First-principles data

HSE06 run on monoclinic HfO2, Sn replacing Hf next to interstitial O (Sn_Hf–O_i), charge +1, spin 1/2, about C1 symmetry, nucleus: O with 1 O at 1.37 Å and 2 Hf at 2.16 to 2.55 Å, part of the defect and with the most spin finished: ¹⁷O Fermi contact term = -48.0 MHz, ¹⁷O dipolar hyperfine coupling T (A∥ = a_iso + 2T) = -102 MHz, site spin magnetisation (Voronoi-cell integration) = 0.551 electrons, N_s↑ − N_s↓ in the atom's PAW sphere = 0.009 electrons, PAW-sphere p spin population of the atom = 0.501 electrons